Simulation summary

crystal & space group & theory & result & lab value \\
\hline
lanthanum molybdenum nitride LaMoN3 & No. 15 & HSE06 & computed least direct gap 3.11 eV & - \\
SnSi7 & P-43m & HSE06 & computed least direct gap 0.71 eV & - \\
cesium beryllium chloride CsBeCl3 & No. 160 & HSE06 & computed least direct gap 7.01 eV; computed band gap with spin-orbit coupling 6.64 eV & - \\
barium aluminum phosphide Ba3Al2P4 & No. 62 & HSEsol & computed least direct gap 1.89 eV; computed band gap with spin-orbit coupling 1.88 eV; density 4.11 g/cm³; energy above competing phases -15 meV/atom & Ba3Al2P4 (orthorhombic): density 4.042 g/cm³ (200 K, X-ray density) \\